First-principles data

optB88-vdW predicts that Sn substituting for Al (9-fold site) in PdAl5 [I4/mcm] (1 in 40) has a DOS near EF (about ±0.4 eV) of 0.258 states/eV per atom.

DFT (PBEsol) predicts that a neutral Ir-on-Ga antisite defect in TiIr2Ga [#139] (32 atoms per supercell) has a DOS near EF (about ±0.4 eV) of 0.351 states/eV per atom.

DFT (PBEsol) gives Ge-site Pb in MnGaGe [#129] (1/8 substitution) a DOS near EF (about ±0.4 eV) of 0.574 states/eV per atom, a spin polarisation in the vicinity of the Fermi level of -36.74 %, a total magnetic moment per cell of 13.32 Bohr magnetons and a maximum local spin moment of 1.898 Bohr magnetons.

AM05 gives La-site Zr (site 1 of 2) in La3Ru [#62] (x_Zr = 8.33%) a DOS near EF (about ±0.4 eV) of 1.172 states/eV per atom.

hybrid DFT (HSE06) predicts that Ir-site Ag in Y2IrSi2 [#12] (1/6 substitution) has a DOS near EF (about ±0.4 eV) of 0.460 states/eV per atom.

DFT (r2SCAN) gives Fe2AlGe [#225] a DOS near EF (about ±0.4 eV) of 0.770 states/eV per atom, a spin polarisation in the vicinity of the Fermi level of -26.14 % and a maximum local spin moment of 0.157 Bohr magnetons.

DFT (PBEsol) gives Fe-site Mn in HfFe4Al8 [#139] (x_Mn = 6.25%) a DOS near EF (about ±0.4 eV) of 0.555 states/eV per atom, a spin polarisation in the vicinity of the Fermi level of -15.18 %, a total magnetic moment per cell of 18.55 Bohr magnetons and a maximum local spin moment of 1.569 Bohr magnetons.

hybrid DFT (HSE06) predicts that O-site N in Zr3Al2O [#213] (1/4 substitution) has a DOS near EF (about ±0.4 eV) of 0.442 states/eV per atom.

hybrid DFT (HSE06) gives Ti4SnC2Se [#187] a DOS near EF (about ±0.4 eV) of 0.338 states/eV per atom.

hybrid DFT (HSE06) predicts that a neutral Sb vacancy (5-fold site) in Sr2MgPd4Sb3 [#115] (30 atoms per supercell) has a DOS near EF (about ±0.4 eV) of 0.324 states/eV per atom.

r2SCAN+SOC gives a neutral B interstitial defect in Pt2Cu3Al4 [#10] (36 atoms per supercell) a DOS near EF (about ±0.4 eV) of 0.337 states/eV per atom.

hybrid DFT (HSE06) predicts that Pt-site Ni in Cu3Au-type MnPt3 (1/24 substitution) has a DOS near EF (about ±0.4 eV) of 0.462 states/eV per atom, a spin polarisation in the vicinity of the Fermi level of 3.66 %, a total magnetic moment per cell of 41.17 Bohr magnetons and a maximum local spin moment of 4.346 Bohr magnetons.